Calculated properties

- reaction MoH2Cp2* → MoH2(cyclo[CCHCHCHCH])(Cp)* + H* on Mo(110) precovered with 11.4 O per nm², in-plane cell area 1.75 nm²: RPBE//rev-vdW-DF2 (remark: the layer has a lower arrangement that the search missed; the barrier may be far too high, as the path may not begin at the reactant's lowest pose; the layer rearranges into a higher form than its reference, and a lower one may exist) energy of the transition state relative to the gas-phase reactant 1.65 eV
- Ru(PF₃)₅(ads) → Ru(PF₃)₄(ads) + PF₃(ads) on Ru(0001): RPBE//rev-vdW-DF2 (remark: the saddle is mainly another motion than the bond's breaking) energy of the transition state relative to the gas-phase reactant 2.06 eV